DFT results

Formula  Space group  Theory  Remark  Magnetic moment per atom [μB/atom]
IrNiP  No. 62  r2SCAN  -  0.00
InBiTeO6  No. 149  r2SCAN  -  0.00
Pd7Mn  No. 225  r2SCAN  -  0.81
SiTeS  No. 12  r2SCAN  -  0.00
KZnP  P63/mmc  r2SCAN  -  0.00
NbO5As  No. 85  r2SCAN+rVV10  -  0.00
CoFeSm  No. 74  r2SCAN  4f moments left out  1.03
Pd4Ge  No. 114  r2SCAN  -  0.00
La3SbN2  No. 59  r2SCAN  -  0.00
Cs2LiTaTe4  Fddd  r2SCAN+rVV10  -  0.00
Au3HfTe4  P-43m  r2SCAN  -  0.00
Rb2Mg2Si2O7  P-31m  r2SCAN  -  0.00